At the transition-state theory on r2SCAN+rVV10 (no better than guessing on published processes) level, the initial uptake of tricarbonyl(trimethylenemethane)ruthenium after the inhibitor 3-hexyne (100 Pa; a layer with a one-molecule gap in each cell wherever it stays) on bare Ru(0001) versus amorphous Al2O3 with 7.2 OH per nm² (precursor at 10 Pa) (remark: this method missed its lab check on sticking probabilities; first steps on ideal surfaces, not a film's selectivity; one patch of a glass that a learned potential made; the limits are for a further step that takes 1 s or no time; the slab has a lower form; this approach missed its lab check on selectivity; uptake on Ru(0001) is rough) shows a lower limit of log10 of the uptake rate on Ru(0001) over that on Al2O3 (150 °C) of -3.8, a lower limit of log10 of the uptake rate on Ru(0001) over that on Al2O3 (250 °C) of -2.9, a lower limit of log10 of the uptake rate on Ru(0001) over that on Al2O3 (350 °C) of -2.3, a upper limit of log10 of the uptake rate on Ru(0001) over that on Al2O3 (150 °C) of -1.5, a upper limit of log10 of the uptake rate on Ru(0001) over that on Al2O3 (250 °C) of -1.0 and a upper limit of log10 of the uptake rate on Ru(0001) over that on Al2O3 (350 °C) of 0.7.